DFT results

With rev-vdW-DF2, we obtain for Co6ZnGe [P4/mmm] (no spin) (remark: doubtful: it includes the strain energy of another functional's geometry) an E − E(FM start) of 151.6 meV per Co atom.
With DFT-HSE06, we obtain for LaCo4B [P6/mmm, hexagonal] (spin-restricted) (remark: doubtful: it includes the strain energy of another functional's geometry) an E − E(FM start) of 545.6 meV per Co atom.
Calculations on CoGa2O6 [Pnnm, orthorhombic] (AFM, alternating (001) planes) with BEEF-vdW (remark: doubtful: it includes the strain energy of another functional's geometry) yield an E − E(FM start) of 68.91 meV per Co atom.
Calculations on RbCoBiCl6 [P312, trigonal] (spin-restricted) with DFT-PBEsol yield an E − E(FM start) of 566.8 meV per Co atom.
With DFT-r2SCAN, we obtain for CsCl-type cobalt monosilicide (spin-restricted) (remark: doubtful: it includes the strain energy of another functional's geometry) an E − E(FM start) of 139.9 meV per Co atom.
With DFT-HSE06, we obtain for Co4Si [I4/m] (spins alternating (001) planes) (remark: doubtful: it includes the strain energy of another functional's geometry) an E − E(FM start) of 381.8 meV per Co atom.
With r2SCAN+rVV10, we obtain for BaCoC2O6 [R-3m, rhombohedral] (spin-restricted) (remark: doubtful: it includes the strain energy of another functional's geometry) an E − E(FM start) of 1174 meV per Co atom.
With DFT-HSE06, we obtain for Co8BC3 [C2/m, monoclinic] (AFM, alternating (010) planes) (remark: doubtful: it includes the strain energy of another functional's geometry) an E − E(FM start) of 1.53 meV per Co atom.